| Formula | Case | Method | Remark | Result |
|---|---|---|---|---|
| freestanding (100)-oriented monoclinic ZrO2 (P21/c) thin film with a thickness of 6 cation layers | each surface carrying 2 added H2O per 28 Å² | r²SCAN+rVV10 | not checked against measurements | E_form from bulk monoclinic P21/c and free molecular H2O at 0 K -27.0 meV per cation |
| freestanding (-101)-oriented monoclinic Hf0.5Zr0.5O2 (P21/c) thin film with a thickness of 8 cation layers | alternating Hf and Zr planes, 5 H2O adsorbed per 35 Å² cell on each surface | LDA on r²SCAN+rVV10 geometries | not checked against measurements | E_form from bulk monoclinic P21/c and free molecular H2O at 0 K -424.2 meV per cation |
| a free-standing (001) film of 8 cation layers cut from tetragonal (P42/nmc) HfO2 | indexed on a 3.6 × 3.6 × 5.2 Å cell, with 2 H2O taken up on each face per 25 Å² cell | r²SCAN+rVV10 | not checked against measurements; it may have no barrier to the lower form; only metastable | E_form from bulk monoclinic P21/c and free molecular H2O at 0 K 166.4 meV per cation; energy relative to the most stable structure found for this film 146 meV per cation |